Calculated properties

compound, space group, case, method, result
Rb2K3Cl5, C2/m, +1.2% biaxial strain in the (010) plane, PBEsol, largest Rb–ligand distance in the first coordination shell 3.397 Å; out-of-plane strain ε_⊥ for the (010) orientation -0.954 %
rubidium trisulfide, No. 36, "biaxial ε_∥ = +0.5%, (100) plane", PBE, largest Rb–ligand distance in the first coordination shell 3.862 Å; out-of-plane strain ε_⊥ for the (100) orientation -0.338 %